{"compound": "zinc-blende boron phosphide", "system": "F substituting for P (F(P)), +1 charge state, 1 unpaired spin, F displaced from the lattice site on relaxation, without phonon-carrier scattering", "method": "PBEsol (partly with r²SCAN force constants) + T-matrix and Boltzmann transport", "remark": "the same calculation in r2SCAN missed its lab check on dopants that give free carriers; leaves out scattering by the defect's spin or reorientation; rough, as it's largely extrapolated to long waves; from a small supercell, whose images affect the defect strongly", "phonon thermal conductivity at 300 K and a defect density of 1 × 10²¹ cm⁻³ [W/m-K]": 41.7}
{"compound": "otherwise H-passivated 4H-SiC(000-1)", "system": "reaction SiCl2(g) + CH3* → CH2(SiHCl2)* (insertion in a surface bond) at a surface C atom, with an H-terminated C neighbour, 0.98 nm² supercell", "method": "transition-state theory on r²SCAN+rVV10", "remark": "not checked against measurements", "log rate (base 10, s⁻¹ per free site) with the gas at 1 Torr as the initial state, at 1100 °C": -3.2, "log rate (base 10, s⁻¹ per free site) with the gas at 1 Torr as the initial state, at 1350 °C": -2.3, "log rate (base 10, s⁻¹ per free site) with the gas at 1 Torr as the initial state, at 1600 °C": -1.6, "base-10 logarithm of the rate constant (s⁻¹) at 1100 °C, with the adsorbed state as the initial state": 6.1}